Simulation summary

Q: What does r2SCAN give for tetragonal intermetallic Nb7Pt (P4/mmm)?
A: The volume is 17.6 Å³ per atom.

Task: estimate the r2SCAN+rVV10 result for orthorhombic ScSeO3Cl (Pnma).
Answer: volume 15.9 Å³ per atom

Q: What does r2SCAN give for tetragonal intermetallic NbPd4Pt4 (I4/mmm)?
A: The volume is 15.3 Å³ per atom.

Q: What does HSE06+D3 give for cubic Sc4C3 (scandium carbide) (I-43d)?
A: The volume is 12.7 Å³ per atom.